Calculated properties

compound	case	theory	remark	result
amorphous SiO2 with 1.4 free OH per nm²	ligand transfer O* + SOF2 → O-SOF* + F*, which hands F to a top Si atom (originally bonded to 4 O), 1.45 nm² cell	ωB97M-V//r2SCAN+rVV10	not checked against measurements; one patch of a glass that a learned potential made; the site is in a strained three-membered ring; the surface is metastable, as it has a lower form	activation barrier (from the adsorbed state) 1.47 eV; transition-state energy (relative to the separated reactants) 0.98 eV; reverse barrier 2.85 eV; overall barrier (largest rise from any state to a later one) 1.47 eV
β-ZrF4 (100) surface	ligand transfer F* + TiBr4 → Br* + TiFBr3, which hands Br to a top Zr atom (originally bonded to 6 F), 1.54 nm² cell	rev-vdW-DF2//r2SCAN+rVV10	r2SCAN+rVV10 missed its lab check on barriers; a higher saddle may lie on the way; the saddle may be that of another motion	activation barrier (from the adsorbed state) 0.16 eV; transition-state energy (relative to the separated reactants) -0.31 eV; reverse barrier (from the adsorbed products) 0.07 eV
W(110) with 0.9 Cl/nm² on the terrace	etch step *WO + *Cl → WOCl(g) (the W is an adatom, and takes Cl from the terrace), 1.13 nm² cell	rev-vdW-DF2//r2SCAN+rVV10	not checked against measurements; a higher saddle may lie on the way; the saddle may be that of another motion	activation barrier 0.20 eV; reverse barrier (from the adsorbed products) 0.75 eV
hydroxylated anatase TiO2(001), with 4.7 terminal OH per nm²	reaction OH* + NH3 → NH2* + H2O (surface group's replacement), 1.28 nm² cell	HSE06-D3(BJ)//r2SCAN+rVV10	not checked against measurements; a barrierless path may exist; the barrier may be largely the molecule's release from another site	activation barrier (from the adsorbed state) 1.28 eV; transition-state energy (relative to the separated reactants) 0.45 eV; reverse barrier (from the adsorbed products) 0.12 eV; overall barrier (largest rise from any state to a later one, desorption included) 1.57 eV
H-terminated Si(111) with one H per top-layer Si atom	etch step Cl2(g) → Cl (on a further Si) + Cl (on a further Si), with the surface's Si-Si and Si-Si parted, and Si-H formed (the first reaction of Cl2 near the Si-Si back bond of (*Si)SiCl3; once the site has reacted with 2 HCl), 1.15 nm² cell	RPBE//r2SCAN+rVV10	r2SCAN+rVV10 missed its lab check on barriers; another bond may react more easily	activation barrier (from the adsorbed state) 0.95 eV; transition-state energy (relative to the separated reactants) 1.10 eV; reverse barrier 1.12 eV; overall barrier (largest rise from any state to a later one) 1.10 eV
hydroxylated α-Al2O3(1-102) (4.1 nm⁻² terminal OH, 4.1 nm⁻² bridging OH)	etch step HF(g) → F (on 1 Al) + H (on 1 O) (HF splitting its H-F bond, starting over Al and O), 1.22 nm² cell	r2SCAN+rVV10	not checked against measurements; no saddle was found	activation barrier (from the start of the path) 0.00 eV
Ge(111), with one Br on each top Ge atom	etch step (*Ge)2GeBr2 → the surface without it + GeBr2(g) (GeBr2 leaving; once the site has reacted with 1 HBr), 1.25 nm² cell	rev-vdW-DF2//r2SCAN+rVV10	r2SCAN+rVV10 missed its lab check on barriers; includes the relief of any strain from the step before; includes the strain of a crowded layer	activation barrier -0.12 eV; reverse barrier (from the adsorbed products) 0.57 eV; overall barrier (largest rise from any state to a later one, desorption included) 0.49 eV
hydroxylated monoclinic HfO2(001), with 7.6 bridging OH per nm²	reaction O-H* + SiH3(NiPr2) → O-SiH3* + HNiPr2 (first ligand exchange), 1.06 nm² cell	r2SCAN+rVV10	this method missed its lab check on barriers; other bonds change too	activation barrier (from an intermediate) 0.31 eV; transition-state energy (relative to the separated reactants) -1.01 eV; reverse barrier (from the adsorbed products) 0.62 eV; overall barrier (largest rise from any state to a later one, desorption included) 0.78 eV
bare WZ ZnO (10-10) surface	etch step CH2F2(g) → CH2F (on 1 O and 1 Zn) + F (on 1 Zn), with the surface's Zn-O formed, and Zn-O parted (CH2F2 breaking its C-F bond), 1.34 nm² cell	rev-vdW-DF2//r2SCAN+rVV10	not checked against measurements	activation barrier (from the adsorbed state) 1.35 eV; transition-state energy (relative to the separated reactants) 0.84 eV; reverse barrier 2.22 eV
uncovered MgO (100) crystal face	etch step SF4(g) → F (on 1 Mg) + SF3 (on 2 Mg and 1 O), with the surface's Mg-O parted (SF4 breaking its S-F bond), 1.41 nm² cell	HSE06-D3(BJ)//r2SCAN+rVV10	not checked against measurements; a barrierless path may exist; the path starts from an adduct; the saddle covers only a later part of the step	activation barrier (from the adsorbed state) 0.57 eV; transition-state energy (relative to the separated reactants) -0.76 eV
a-LaAlO3	reaction Al-O + H2 → Al-H + H-O of one molecule with one Al-O bond, at one 1.78 Å bond picked as typical, with the attacked Al bonded to 4 O, and the leaving O to 2 Al and 1 La at angles of 114° and 122° to the bond	PBE0-D3(BJ) on r2SCAN+rVV10 geometries	barely checked against measurements; a learned potential made the glass; other bonds change too; probably about 0.2 eV too low, to judge by coupled cluster on molecules; the search is unsure in glasses with a metal; includes the molecule's move from another atom, where it may react more easily	activation barrier (from the molecule's lowest state beside the bond) 2.01 eV
clean InP(001)-(2×4) with surface heterodimers	reaction CCl4(g) → CCl3* + Cl* (dissociative adsorption; CCl3 goes to the P atom and Cl to the In atom) at the two atoms of one dimer (bare In and bare P), 2.77 nm² cell	r2SCAN+rVV10	this method missed its lab check on barriers	activation barrier (from the adsorbed state) 0.35 eV; transition-state energy (relative to the separated reactants) -0.10 eV; reverse barrier 2.33 eV; overall barrier (largest rise from any state to a later one) 0.35 eV